DFT results

Within PBEsol on HSE06 geometries, the model's only Hf atom bonded to eight O in the amorphous HfO2 in a stack of Si(001)/SiO₂/HfO₂ stack (remark: atoms' shifts narrowly missed their lab check; one small model of the interface; the frozen core made Hf's shifts 21% too large in test molecules) is found to have an initial-state Hf 4f binding-energy shift (relative to the mean line inside the amorphous HfO2) of 0.33 eV.